crystal, space group, functional, result
cadmium metatantalate, "Pbcn, #60", HSE06, calculated direct band gap 4.27 eV; calculated Eg^SOC 4.25 eV; crystallographic density Dx 8.61 g cm⁻³; ΔE vs. competing phases 20 meV/atom
LiSr4CuO10C2, "Amm2, #38", r2SCAN+rVV10, magnetic moment per atom 0.00 μ_B/atom